Calculated properties

- NbMoS2Se2 (space group Pm), v(S)^× defect (site 3 of 4), 24-atom cell, from the pure elements: LDA (remark: doubtful: it includes the strain energy of another functional's geometry) formation enthalpy 4.2 eV
- MgZn2S3 (space group Cmc21), O(i)^× defect, 48-atom cell, from the pure elements: r2SCAN+D4 formation enthalpy -0.7 eV